Calculated properties

With ωB97M-V//r2SCAN+rVV10 with a CCSD(T) cluster correction, we obtain for the etch step (*Si)SiH2(OH) + HF(g) → *SiH + SiH2F(OH)(g) (HF breaking the last Si-Si back bond) on mono-H-terminated Si(111), one H per top-layer Si (1.15 nm² cell) (remark: not checked against measurements) an initial-state adsorption energy E<sub>ads</sub> (negative values indicate binding) of -0.38 eV, a reaction energy at infinite separation of both reactants and products of -1.29 eV, an energy of the adsorbed products relative to the separated reactants, before desorption of -1.49 eV and a ΔE<sub>des</sub> of the gaseous product of 0.21 eV.
With RPBE//r2SCAN+rVV10, we obtain for the reaction O-Ru(C5H5)* + H2 → O-RuH* + CpH (co-reactant's ligand exchange; following O-H* + RuCp2 → O-Ru(C5H5)* + CpH; the grafted Ru is bonded to one O and one OH of the surface) on α-cristobalite SiO<sub>2</sub>(101) surface with a single-silanol density of 4.9 nm⁻² (1.63 nm² cell) (remark: not checked against measurements) a binding energy before reaction (negative if bound) of -0.05 eV, an E<sub>rxn</sub> (separated products vs. separated reactants) of 2.47 eV, an energy change from the separated reactants to the separated products, at the energetically preferred site found of 2.48 eV, an E(adsorbed products) − E(separated reactants), before desorption of 0.19 eV and an energy of desorption of the gaseous product of 2.28 eV.